DFT results

We ran PBEsol on the (100) surface of TiVO4 (P-421m) (6.8 Å film) and found that its E_vac − EF is 5.38 eV. When a C atom occupying a N lattice site in rock salt zirconium(III) nitride (1 in 16) is calculated with LDA, the density of electronic states g(E) within roughly 0.4 eV on either side of the Fermi level is 0.309 states/eV per atom. We ran PBEsol on a neutral vacancy on the Ge sublattice (site 3 of 5) in Ge5Si2C (P3m1) (32-atom cell) and found that its density of electronic states g(E) within roughly 0.4 eV on either side of the Fermi level is 0.187 states/eV per atom. We ran r2SCAN on ordered Hf0.5Ti0.5Ta2NbC4 (P-1) and found that its ρ_calc is 11.41 g/cm3, its average nearest-neighbor distance is 2.220 Å, its unit-cell parameter a is 5.485 Å, its lattice constant b is 6.328 Å, its cell length c is 6.329 Å and its average bond length from Ti to its 6 closest atoms is 2.229 Å. When Cu substituting for Li (next to 1 Cd, 10 Li and 3 Zn) in Li6CdZn (R-3m) (1 in 24) is calculated with PBEsol, the density of electronic states g(E) within roughly 0.4 eV on either side of the Fermi level is 0.408 states/eV per atom. We ran rVV10 on WTi3Se5Te2S (P3m1) and found that its ΔEf is -0.72 eV per atom. We ran PET-MAD-S 1.6 (machine-learned potential) on a neutral vacancy on the N sublattice (next to 6 W) in VW2N3 (Amm2) (30-atom cell, from the pure elements) and found that its formation energy E_f is 0.69 eV. When Cs2AgF4 (I4/mmm) is calculated with PBE, the density of electronic states g(E) within roughly 0.2 eV on either side of the Fermi level is 0.476 states/eV per atom. We ran PBEsol on the (100) surface plane of epsilon-Cu3Sn (Pmmn) (6.4 Å film) and found that its surface energy σ is 1.11 J/m^2. We ran SevenNet-0+D3(BJ) (machine-learned potential) on ordered Mg0.5Cd0.5In2O4 (F-43m) and found that its shear modulus (VRH average) is 41.89 GPa, its aggregate Young's modulus Y (VRH) is 113.6 GPa, its highest Γ-point phonon frequency of the simulation cell is 602.2 cm⁻¹, its enthalpy of mixing ΔH_mix from the Fd-3m end members CdIn2O4 and MgIn2O4 is 11.18 meV per atom, its Hill-averaged Poisson ratio is 0.356 and its polycrystalline longitudinal sound velocity is 5.455 km s⁻¹. When HfTiN2BrCl (Pm) is calculated with optB88-vdW, the calculated VBM–CBM gap is 1.20 eV. When a Bi atom occupying a Cd lattice site (site 2 of 2) in CdAlGaS4 (P2) (1 in 4) is calculated with MACE-MPA-0 (machine-learned potential), the energy of substitution is 1.72 eV. When Al2O3 (phase not stated) is measured, the electron affinity is 1.35 eV. We ran HSE06@PBE on the (100) surface of theta-Al2O3 (C2/m) (17.4 Å film) and found that its CBM depth below vacuum is 2.25 eV. When a Ga atom occupying a Ge lattice site (6-fold site) in ZrGe3Si2N8 (Imm2) (1 in 6) is calculated with LDA (remark: doubtful: it includes the strain energy of another functional's geometry), the energy of substitution is 1.11 eV. When a neutral Zr vacancy in HfZrTiN3 (I4mm) (30-atom cell) is calculated with PBE, the average outward displacement of the defect's nearest neighbors is 0.074 Å and the maximum host-atom displacement is 0.144 Å. When MgAl3 (Cmmm) is calculated with r2SCAN, the density of electronic states g(E) within roughly 0.4 eV on either side of the Fermi level is 0.326 states/eV per atom. We ran PBE on the (11-20) surface of ZrMoN2 (P-6m2) (6.0 Å film) and found that its density of electronic states g(E) within roughly 0.2 eV on either side of the Fermi level is 0.915 states/eV per atom. Experiment gives AlYO3 (perovskite, Pnma) a formation enthalpy of -1813.4 kJ/mol (298 K). When AlYO3 (P3m1) is calculated with PBE (remark: doubtful: it includes the strain energy of another functional's geometry), the ΔEf is -2.96 eV per atom. We ran LDA on the (100) surface plane of Sr2HfSnO6 (I4/m) (8.5 Å film) and found that its surface energy σ is 1.47 J/m^2. When a neutral Mo-on-Se antisite defect (next to 2 Mo and 1 W) in ordered W0.5Mo0.5Se2 (Pmma) (24-atom cell, from the pure elements) is calculated with rVV10, the formation energy E_f is 4.74 eV. When CdSnGe2O7 (C2) is calculated with PBE, the harmonic mean of the directional hole effective masses is 2.671 m_0. When Mg2Cd2HgS5 (R3m) is calculated with PBEsol, the volume per atom is 24.0 A^3/atom. When a neutral vacancy on the O sublattice (site 2 of 2) in Ca6O4SeS (P-3m1) (36-atom cell) is calculated with HSE06, the calculated width of the largest electronic gap close to EF is 1.455 eV and the calculated gap between the highest occupied and lowest unoccupied levels is 1.455 eV. We ran PBEsol on a (0001) slab of metallic silver (Ag) (about 7 Å thick, with Cu for the outermost Ag) and found that its E_vac − EF is 4.63 eV.